First-principles data

We ran r2SCAN meta-GGA on AlPdCu<sub>2</sub>Se<sub>4</sub> in I-42m, no. 121 and found that its reflectivity for light of wavelength 450 nm is 7 %, its reflectivity for light of wavelength 550 nm is 10 %, its reflectivity for light of wavelength 633 nm is 60 % and its reflectivity for light of wavelength 650 nm is 62 %.
We ran r2SCAN+rVV10 on Ba2Pd6BiSb in C2/m and found that its reflectivity for light of wavelength 450 nm is 50 %, its reflectivity for light of wavelength 550 nm is 48 %, its reflectivity for light of wavelength 633 nm is 51 % and its reflectivity for light of wavelength 650 nm is 51 %.
We ran r2SCAN meta-GGA on In<sub>3</sub>La in Pm-3m, no. 221 and found that its reflectivity for light of wavelength 450 nm is 70 %, its reflectivity for light of wavelength 550 nm is 75 %, its reflectivity for light of wavelength 633 nm is 74 % and its reflectivity for light of wavelength 650 nm is 74 %.
We ran r2SCAN meta-GGA on Tl<sub>2</sub>MgYb in Fm-3m, no. 225 and found that its reflectivity for light of wavelength 450 nm is 53 %, its reflectivity for light of wavelength 550 nm is 77 %, its reflectivity for light of wavelength 633 nm is 82 % and its reflectivity for light of wavelength 650 nm is 82 %.